First-principles data

Cs₂SrMnI₂Br₄ (I4/mmm) by r2SCAN+rVV10 → formation energy -2.01 eV/atom